Simulation summary

Al3Ru (space group P4/mmm, tetragonal) by DFT-PBEsol -> mean atomic volume 14.1 Å³/atom
SnPbSTe (space group Pmm2, orthorhombic), (001) biaxial strain, ε = +1% by DFT-PBE -> mean atomic volume 32.6 Å³/atom